DFT results

Formula; Symmetry; Case; Method; Frequency below which phonons contribute 50% of κ_L in 100 nm grains [cm-1]; Frequency below which phonons contribute 90% of κ_L in 100 nm grains [cm-1]
NaNdS₂; R3̄m; temperature: 600 K; DFT (r2SCAN); 71; 129